DFT results

Task: estimate the r²SCAN result for interstitial S in Fe3AlSi2 [P4/mmm].
Answer: S binding energy (one added atom) -4.55 eV, lattice volume expansion due to a single sulfur interstitial 21.7 Å^3 and M_tot(host cell + one S atom) − M_tot(host cell) 0.00 μ_B